First-principles data

When Al on Si's site next to interstitial Li in alpha-quartz SiO2 (space group P3221) (charge +1, spin 1/2, about C1 symmetry, nucleus: Al with 4 O at 1.67 to 1.82 Å and 1 Li at 2.58 Å, part of the defect, 1.82 Å from the atom with the most spin) is calculated with PBEsol on HSE06 geometries (remark: HSE06, which gave the structure, may spread the hole too far), the ²⁷Al C_Q is -11.0 MHz and the net spin within the atom's Voronoi cell is -0.005 electrons.